Computed values

When ordered Zn₀.₂Cd₀.₈Se (No. 82) is calculated with DFT-LDA (remark: doubtful: it includes the strain energy of another functional's geometry), the E_form is -0.46 eV atom⁻¹.
We ran HSE06+D3 on AlOCl (Pca21) and found that its unit cell dimension a is 5.520 Å, its unit-cell edge length b is 8.414 Å, its lattice constant c is 4.937 Å, its density ρ is 2.272 g/cm3, its average nearest-neighbor distance is 1.880 Å and its average interlayer distance d is 8.414 Å. In the lab, AlOCl (Pmmn) shows a density of 2.6 g/cm³ (powder, X-ray density, X-ray diffraction).
We ran DFT (r2SCAN) on N at the O position (4-fold site) in O₄Ti₃ (No. 139) (1-in-20 replacement) and found that its substitutional energy is 2.24 eV.
When a neutral native O interstitial in CaCuO₂ (No. 123) (32-atom simulation cell, with respect to the elemental phases) is calculated with DFT-LDA (remark: doubtful: it includes the strain energy of another functional's geometry), the E_form is 0.18 eV.
When Cs2SCl4Br2 (I4/mmm) is calculated with DFT (r2SCAN), the electron effective mass m* is 0.60 m_0.
When the (100) surface of AgCuIn2S4 (I-42m) (11.3 Å film) is calculated with DFT (r2SCAN), the EA is 5.37 eV.
We ran DFT (r2SCAN) on a neutral Si-on-Mg antisite defect in Cu₂MgS₂Se₂Si (No. 5) (32-atom simulation cell, with respect to the elemental phases) and found that its E_form is 4.22 eV.
When Ga at the B position (site 3 of 3) in B₄Gd (No. 127) (1-in-32 replacement) is calculated with DFT (r2SCAN), the substitutional energy is 3.00 eV.